First-principles data

rev-vdW-DF2//r²SCAN+rVV10 gives (dimethylamino)dimethyl(3,3,3-trifluoropropyl)silane adsorbed on bare TiN(100) (1.16 nm² cell) (remark: not checked against measurements) a molecular E_ads, negative for exothermic adsorption of -1.10 eV.

HSE06-D3(BJ)//r²SCAN+rVV10 gives the reaction N-H* + MoCl5 → N-MoCl4* + HCl on aminated m-HfO₂(001) (3.8 μ-NH₂ and 3.8 μ-OH per nm²) (1.06 nm² cell) (remark: r2SCAN+rVV10 missed its lab check on barriers; other bonds change too; the adsorbed molecule has a nearly broken bond; the slab has a lower form) an E_TS − E_IS, with the adsorbed state as initial state (IS) of 0.81 eV.

optB88-vdW//r²SCAN+rVV10 gives tetrakis(dimethylamido)hafnium adsorbed on a full inhibitor layer of butyl(dimethylamino)dimethylsilane (bound by SiMe2(nBu)(NMe2) → SiC8H20N* + ½ H2; 1.9 per nm²), less one molecule per cell, on bare Ru(0001) slab (1.57 nm² cell) (remark: not checked against measurements; the inhibitors move aside, over an unknown barrier) a molecular E_ads, negative for exothermic adsorption of -1.99 eV.

transition-state theory on optB88-vdW//r²SCAN+rVV10 predicts that the reaction HfCp(NMe2)3 → C11H22HfN3* + H* (by C-H scission; HfCp(NMe2)3 = (cyclopentadienyl)tris(dimethylamido)hafnium) on bare Cu(100) (1.01 nm² cell, gas at 10 Pa) (remark: r2SCAN+rVV10 missed its lab check on sticking probabilities; assumes that the H is carried off; crowded by its periodic images; the adsorbed molecule has a nearly broken bond) has a log10 of the site-normalised net rate (s⁻¹) at 150 °C, parallel reactions not considered of -3.7, a log10 of the site-normalised net rate (s⁻¹) at 250 °C, parallel reactions not considered of -3.4, a log10 of the site-normalised net rate (s⁻¹) at 350 °C, parallel reactions not considered of -3.6 and a log10 of the site-normalised net rate (s⁻¹) at 450 °C, parallel reactions not considered of -3.8.

RPBE//r²SCAN+rVV10 gives the reaction C2H5S* + H2O → EtSH + OH* at a full inhibitor layer of ethanethiol (bound by EtSH → C2H5S* + ½ H2; 6.1 per nm²) on bare W(110) slab (1.48 nm² cell) (remark: r2SCAN+rVV10 missed its lab check on layers' densities and losses) an E_TS − E_IS, with the adsorbed state as initial state (IS) of 1.44 eV, a transition-state energy relative to the separated reactants of 1.45 eV, an energy of the adsorbed products relative to the separated reactants of 1.28 eV, a ΔE_rxn (separated reactants → separated products) of 0.84 eV and an E_des of the gaseous product of -0.44 eV.

transition-state theory on r²SCAN+rVV10 predicts that the reaction [C4H9S]* + Hf(NMe2)4 → NMe2* + [C4H9S]Hf(NMe2)3 (Hf(NMe2)4 = tetrakis(dimethylamido)hafnium) at a full inhibitor layer of butanethiol (bound by BuSH → C4H9S* + H*; 3.6 per nm²) on adsorbate-free (111) surface of CoSi₂ whose outermost trilayer is Si-Co-Si (1.10 nm² cell, gas at 10 Pa) (remark: not checked against measurements; a higher saddle may lie on the way; from a constrained structure, not a true saddle; the true top may be higher; with estimated vibrations) has a log10(A / s⁻¹) for the reaction from the adsorbed state at 250 °C of 7.4 and a log10[k(250 °C)/s⁻¹] for the adsorbed precursor state reacting of -27.0.

transition-state theory on HSE06-D3(BJ)//r²SCAN+rVV10 predicts that bis(ethylcyclopentadienyl)ruthenium adsorbed on a full inhibitor layer of aniline (bound by aniline + OH* → C6H6N* + H2O; 3.3 per nm²) on hydroxylated hexagonal La₂O₃(0001) (10.0 OH/nm²) (1.20 nm² cell, gas at 10 Pa) (remark: not checked against measurements; the slab has a lower form; the surface has many forms, and lower ones may exist; with estimated vibrations) has a log10 θ_eq of the intact molecule at 250 °C, neglecting reactions of -6.9.

rev-vdW-DF2//r²SCAN+rVV10 predicts that the reaction Ru(PhEt)(Et-chd) → C16H21Ru* + H* (by C-H scission, with further changes of bonds; Ru(PhEt)(Et-chd) = (1-ethyl-1,4-cyclohexadiene)(ethylbenzene)ruthenium) on clean C54-TiSi₂(001) (1.57 nm² cell) (remark: r2SCAN+rVV10 missed its lab check on barriers; a lower path may exist; crowded by its periodic images; other bonds change too; the slab has a lower form) has a transition-state energy relative to the separated reactants of -2.54 eV.

optB88-vdW//r²SCAN+rVV10 gives the reaction [C4H9O3P]H* + MoO2Cl2 → [C4H9O3P]MoOCl2(OH)* at a full inhibitor layer of butylphosphonic acid (bound by BuPO3H2 → PC4H10O3* + ½ H2; 5.4 per nm²) on bare Co(0001) (1.47 nm² cell) (remark: not checked against measurements; a higher saddle may lie on the way; an unconfirmed saddle) a transition-state energy relative to the separated reactants of 2.00 eV and an E_TS − E_IS, with the adsorbed state as initial state (IS) of 2.50 eV.

r²SCAN+rVV10 gives the reaction WF5* + H2 → WHF4* + HF on Cu₂O(100) with 5.6 bridging OH per nm² (a model of copper's native oxide), carrying the product of O-H* + WF₆ → O-WF₅* + HF (1.43 nm² cell) a QTAIM charge of the reacting W atom at the transition state of 3.15 e and a QTAIM charge of the reacting F atom at the transition state of -0.69 e.

transition-state theory on ωB97M-V//r²SCAN+rVV10 predicts that the reaction N-H* + Hf(NMe2)4 → N-Hf(NMe2)3* + HNMe2 (Hf(NMe2)4 = tetrakis(dimethylamido)hafnium) at a full inhibitor layer of 1,2-ethanedithiol (bound by ethanedithiol + NH2* → C2H5S2* + NH3; 3.4 per nm²), less one molecule per cell, on amorphous Si₃N₄ with 4.3×10¹⁴ cm⁻² NH₂ and 4.3×10¹⁴ cm⁻² NH (1.16 nm² cell, gas at 10 Pa) (remark: not checked against measurements; its edge-sharing tetrahedra may be unusually reactive; one patch of a glass that a learned potential made; the reference layer relaxed to a lower form; the slab has a lower form; with estimated vibrations) has a log10 of the site-normalised net rate (s⁻¹) at 150 °C, parallel reactions not considered of -17.3, a log10 of the site-normalised net rate (s⁻¹) at 250 °C, parallel reactions not considered of -15.3 and a log10 of the site-normalised net rate (s⁻¹) at 350 °C, parallel reactions not considered of -13.9.

transition-state theory on HSE06-D3(BJ)//r²SCAN+rVV10 predicts that bis(cyclopentadienyl)nickel adsorbed on amorphous SiO₂ with a methylated surface, used as a model of SiOCH, having 2.8 Si-CH₃ and 1.4 OH per square nanometer (1.45 nm² cell, gas at 10 Pa) (remark: not checked against measurements; one patch of a glass that a learned potential made; the slab may have a lower form) has a log10 θ_eq of the intact molecule at 250 °C, neglecting reactions of -6.6.